Computed values

Calculations on a regular In-O bond near the interface of Al2O3 on cation-terminated In0.5Ga0.5As(001) (0.5 Å into the amorphous Al2O3 from interface 1, the upper cation-terminated (001) face of In0.5Ga0.5As against Al2O3, total charge 0, reaction: In-O + H2O → In-OH + H-O) with r²SCAN (remark: one path at one site in one model; the products have a lower arrangement; not checked against measurements) yield a relative energy of the final state (zero: separated neutral site and H₂O gas molecule) of 0.16 eV.